DFT results

- Ge6Si5C (space group P3m1, trigonal), -1.6% biaxial strain in the (11-20) plane: DFT (PBEsol) lattice constant a 3.766 Å, lattice constant c 18.61 Å, density 4.219 g/cm³, mean distance to the nearest neighbour 2.270 Å, shortest distance from C to its first shell of neighbours 1.997 Å, longest distance from C to its first shell of neighbours 2.270 Å
- CuAu-ordered Ga0.5In0.5Sb, at 4 GPa: DFT (PBE) lattice constant a 4.408 Å, lattice constant c 6.261 Å, density 5.841 g/cm³, mean distance to the nearest neighbour 2.674 Å, mean distance from the In site to its 4 nearest neighbours 2.767 Å
- Hf2SrBaO6 (space group P4/mmm, tetragonal): DFT (PBE) lattice constant a 5.919 Å, lattice constant c 4.184 Å, density 7.679 g/cm³, mean distance to the nearest neighbour 2.264 Å
- In4TeSe2S (space group P3m1), -1.2% uniaxial strain along [1-100]: PBE+D3(BJ) lattice constant a 4.039 Å, lattice constant c 16.70 Å, density 5.428 g/cm³, mean distance to the nearest neighbour 2.673 Å, shortest distance from S to its first shell of neighbours 2.576 Å, longest distance from S to its first shell of neighbours 2.586 Å
- Bi2In2Li3 (space group C2/m, monoclinic): DFT (PBEsol) lattice constant a 13.60 Å, lattice constant b 4.508 Å, lattice constant c 5.647 Å, density 6.860 g/cm³, mean distance to the nearest neighbour 2.806 Å, β of the conventional cell 110.8 °
- Hg2Cd5SeTe6 (space group Imm2, orthorhombic), +3% biaxial strain in the (001) plane: DFT (r2SCAN) lattice constant a 4.743 Å, lattice constant b 33.15 Å, lattice constant c 6.209 Å, density 6.149 g/cm³, mean distance to the nearest neighbour 2.805 Å, shortest distance from Te to its first shell of neighbours 2.844 Å
- Bi2Sb2SeTe5, 2D sheet, +0.75% uniaxial strain along a shortest lattice vector: DFT (PBEsol) lattice constant a 4.273 Å, lattice constant b 7.341 Å, mean distance to the nearest neighbour 3.002 Å, height between the outermost atoms 7.439 Å, shortest distance from Se to its first shell of neighbours 3.036 Å, longest distance from Se to its first shell of neighbours 3.096 Å
- Mn2InCsF10 (space group Pmma, orthorhombic): PBE+U lattice constant a 7.808 Å, lattice constant b 7.501 Å, lattice constant c 6.994 Å